Calculated properties

Crystal & Symmetry & System & Functional & Mean radial displacement of the defect's first coordination shell (positive outward) [Å] & Maximum displacement of a host atom from its unrelaxed position [Å] \\
\hline
Nb$_{5}$SiAs$_{2}$ & No. 15 & neutral silicon-site vacancy, calculated in a cell of 32 atoms & r²SCAN & -0.039 & 0.054 \\
Be$_{12}$Ti intermetallic & No. 12 & neutral beryllium-site vacancy (12-fold site), calculated in a cell of 26 atoms & r²SCAN & 0.013 & 0.113 \\
In$_{2}$AsSb & No. 1 & neutral arsenic-site vacancy (site 2 of 2), calculated in a cell of 32 atoms & r²SCAN & -0.186 & 0.904 \\
tantalum selenide Ta$_{2}$Se$_{9}$ & No. 2 & neutral selenium-site vacancy (site 7 of 9), calculated in a cell of 44 atoms & r²SCAN+D3(BJ) & -0.518 & 1.577 \\
indium aluminum antimonide In$_{4}$Al$_{3}$Sb$_{7}$ & No. 8 & neutral aluminum-site vacancy (site 1 of 3), calculated in a cell of 42 atoms & r²SCAN & -0.256 & 0.305 \\
Co$_{4}$SiGe & No. 26 & neutral germanium-on-cobalt antisite defect (next to 8 Co, 2 Ge and 3 Si), calculated in a cell of 24 atoms & r²SCAN & 0.044 & 0.330 \\
magnesium vanadium oxide Mg$_{3}$VO$_{4}$ & No. 221 & neutral oxygen-site vacancy (next to 6 Mg), calculated in a cell of 32 atoms & r²SCAN & 0.016 & 0.021 \\
Ta$_{5}$B$_{2}$P & No. 69 & neutral tantalum-site vacancy (4-fold site), calculated in a cell of 32 atoms & r²SCAN & 0.030 & 0.100 \\
YNb2Al4 & I4/mmm & neutral Nb-on-Al antisite, 28-atom cell & r²SCAN & 0.000 & 0.122 \\
Cd$_{3}$Hg$_{3}$S$_{5}$Se & No. 1 & neutral cadmium-site vacancy (site 3 of 3), calculated in a cell of 36 atoms & r²SCAN & -0.120 & 0.188 \\
BaSrAl4 & F-43m & neutral Al vacancy, 24-atom cell & r²SCAN & 0.145 & 0.182 \\
AgZn$_{7}$Ga$_{4}$ intermetallic & No. 164 & neutral zinc-site vacancy (site 2 of 4), calculated in a cell of 48 atoms & r²SCAN & -0.049 & 0.136 \\